First-principles data

When monoclinic ordered PbSe0.5S1.5 in Pm, #6 is calculated with HSE06 (remark: doubtful: the cell and its end members may not have kept one structure), the formation energy referenced to the Pnnm phases of PbSe2 and PbS2 is -0.925 meV atom⁻¹.